DFT results

Formula, Space group, Case, Functional, Theoretical VBM–CBM gap [eV], experiment
SnPbGe4Si10, Amm2, -, GW (G0W0@r²SCAN), 0.88, -
MnFe3Si4, R3, (0001) in-plane biaxial strain of +1.6%, DFT (r2SCAN), 0.00, -
Sn3Si3C8, R3m, -, LAK, 0.00, -
TiNb3CN3, P3m1, -, DFT (r2SCAN), 0.00, -
V3IrN, Pm-3m, -, r²SCAN-L, 0.00, -
Ta5VCo10, Immm, +3% biaxial strain in the (001) plane, hybrid DFT (HSE06), 0.00, -
C6F6, P21/c, -, TPSSh, 4.39, "C6F6 (fluorographene): optical gap 3.8 eV (298 K, sheets dispersed in acetone, band-to-band emission peak, photoluminescence)"
Mg3BeZn2S6, Cm, -, DFT-PBEsol, 2.96, -
tin(IV) bromide (SnBr4), C2/c, under an applied pressure of 8 GPa, mBEEF, 2.58, -
AuCu, Pm-3m, +1.2% biaxial strain in the (001) plane, DFT (LDA), 0.00, -
UCuP2, I4/mmm, "under biaxial strain of +4.5% in the (001) plane, other dimensions fixed", DFT (r2SCAN), 0.00, -
Pd5CuAg4, P4/mmm, -, SG4, 0.00, -
Rb2TaNbO6, Imm2, in the K2TaNbO6 lattice, AM05, 1.99, -
tungsten (W), -, -1.5% uniaxial deformation along [110], HSEsol, 0.00, "unstrained W (Im-3m): band gap 0 eV (a metal, no gap)"
Na3SbTe4, I-43m, -, hybrid DFT (HSE06), 0.20, -
mercuric chloride (HgCl2), Pnma, (100) in-plane biaxial strain of +3%, evGW0@r²SCAN, 6.02, unstrained HgCl2 (Pnma): band gap 4.4 eV
indium oxybromide (InOBr), Pmmn, -, evGW@r²SCAN, 4.38, -
indium bismuthide (InBi), P4/nmm, -, DFT (LDA), 0.00, -
VPdAu, Pmmm, -, HSEsol, 0.00, -
Ca2AgBiS4, P2/m, -, WC, 1.06, -
C2H6Zn, P21/c, -, evGW@r²SCAN, 7.59, -
LiAlZr2O6, Pmm2, -, HSE06@PBE, 3.89, -
hafnium diselenide (HfSe2), Pca21, -, DFT (r2SCAN), 1.14, "HfSe2 (phase not stated): band gap 1.13 eV (indirect, bulk)"
KNa2VSe4, I-42m, -, hybrid DFT (HSE06), 1.92, -
Ba2GaTe4, P21/m, -, DFT (r2SCAN), 0.00, -
CsCdCoH6, P312, under an applied pressure of 6 GPa, DFT (LDA), 1.62, -
KSc2NbO6, R3, -, DFT-PBEsol, 3.47, -
In2BAs3, I4/mmm, -, hybrid DFT (HSE06), 0.00, -
H2CdF4, C2/m, under an applied pressure of 2.5 GPa, hybrid DFT (HSE06), 6.89, -
Tl3SbBr6, Fm-3m, in the Cs3SbBr6 lattice, HSE06@PBE, 2.16, -
Pd6AuPt, P4/mmm, -, SOGGA, 0.00, -
C5H5FBrN, P21/m, under an applied pressure of 6 GPa, HSE06+D3, 3.26, -